Simulation summary

With DFT (r2SCAN), we obtain for Mg2AuGaSe4 (100) in #121 (8.9-Å-thick slab) a specific surface energy of 0.62 J/m².

With DFT (PBEsol), we obtain for the (101) surface of Ba2Ag6As5 in I4/mmm (13.4 Å film) a specific surface energy of 0.71 J/m².

Calculations on Ir5Pt (110) in #123 (7.7-Å-thick slab) with DFT (r2SCAN) yield a specific surface energy of 2.99 J/m².

Calculations on RhCu5 (10-10) in #155 (3.8-Å-thick slab) with DFT (PBEsol) yield a specific surface energy of 2.08 J/m².

Calculations on Ti2Ag (100) in #139 (4.4-Å-thick slab) with BEEF-vdW (remark: doubtful: it includes the strain energy of another functional's geometry) yield a specific surface energy of 1.78 J/m².

Calculations on AuSb (110) in #225 (10.0-Å-thick slab) with DFT (PBEsol) yield a specific surface energy of 0.77 J/m².

Calculations on the (11-20) surface of RbY2TlS4 in P-6m2 (10.0 Å film) with DFT (LDA) (remark: doubtful: it includes the strain energy of another functional's geometry) yield a specific surface energy of 0.79 J/m².

With DFT (LDA), we obtain for AgInSeTe (11-20) in #160 (4.4-Å-thick slab) (remark: doubtful: it includes the strain energy of another functional's geometry) a specific surface energy of 0.26 J/m².